Q: What does rev-vdW-DF2 give for ZnTeSe₂ (C2/m)?
A: The bulk modulus is 46 GPa.

Q: What does PET-MAD-S 1.6 (machine-learned potential) give for lithium bismuthide (P6₃/mmc)?
A: The energy of formation is -0.63 eV/atom.
Experiment gives Li3Bi (Fm-3m) a formation enthalpy of -232.3 kJ/mol.